[r2SCAN on r2SCAN+rVV10 geometries] m-ZrO2 (110) slab in vacuum (P21/c, 8 cation layers), with 5 H2O taken up on each face per 39 Å² cell (remark: not checked against measurements): ΔE vs. bulk m-phase (P21/c) and free H2O at 0 K = -252.8 meV per cation